Calculated properties

When unstrained Pt3Fe (disordered fcc, Fm-3m) is measured, the saturation moment per atom is 1 μB (disordered by cold working, low temperature). We ran PBEsol on Pt3Fe in Pm-3m (on the lattice of Ni3Fe) and found that its magnetic moment is 0.73 Bohr magnetons per atom.
We ran r²SCAN on PtMn in P4/mmm (+1% biaxial strain in the (110) plane, other dimensions held) (remark: not the ground state) and found that its magnetic moment is 2.22 Bohr magnetons per atom.
We ran LDA on antiperovskite MgCCo3 (spin-polarized, FM) and found that its magnetic moment is 0.19 Bohr magnetons per atom.
We ran PBEsol on Cs2TlMnF6 in #225 and found that its magnetic moment is 0.40 Bohr magnetons per atom.
We ran r²SCAN on Li3Ni3OF7 in #160 and found that its magnetic moment is 0.43 Bohr magnetons per atom.
We ran PBE+U on Ba5V3Mn2O15 in #164 and found that its magnetic moment is 0.36 Bohr magnetons per atom.
When β-MnO2 is calculated with PBE, the magnetic moment is 0.00 Bohr magnetons per atom.
In experiments on unstrained Ni (fcc, Fm-3m), the saturation moment per atom is 0.606 μB (0 K). When Ni in Fm-3m (-0.5% biaxial strain in the (111) plane) is calculated with r²SCAN, the magnetic moment is 0.72 Bohr magnetons per atom.
In the lab, unstrained SrRuO3 (orthorhombic perovskite, Pnma) shows a saturation moment per atom of 0.28 μB. We ran PBE on SrRuO3 in I4/mcm (+2% uniaxial strain along [110]) and found that its magnetic moment is 0.37 Bohr magnetons per atom.
We ran PBEsol on CoAu3AgCd3 in #99 (uniaxially strained by -2.4% along [001], zero transverse strain) and found that its magnetic moment is 0.17 Bohr magnetons per atom.
We ran LDA on Ba2OsAlO6 in #225 (remark: not the ground state) and found that its magnetic moment is 0.11 Bohr magnetons per atom.
We ran r²SCAN on Fe3CoNi2 in #123 and found that its magnetic moment is 1.93 Bohr magnetons per atom.